rhombohedral BaTiO$_3$, Mn at the Ti position (MnTi) / HSE06 / nearest-neighbour Mn–O distance, charge state 0: 1.82 angstrom / Mn off-site displacement, q = 0: 0.09 angstrom / nearest-neighbour Mn–O distance, charge state -1: 1.87 angstrom / Mn off-site displacement, q = -1: 0.12 angstrom / nearest-neighbour Mn–O distance, charge state -2: 2.14 angstrom / Mn off-site displacement, q = -2: 0.12 angstrom